Calculations on O8W3Zr in Cm with DFT-r2SCAN yield a mean distance from the W site to its first shell of neighbours of 2.023 Å.
Calculations on Ti2W5 in C2/m with DFT-r2SCAN yield a mean distance from the W site to its first shell of neighbours of 2.899 Å.
Calculations on HfO4W in C2/m with DFT-r2SCAN yield a mean distance from the W site to its first shell of neighbours of 1.919 Å.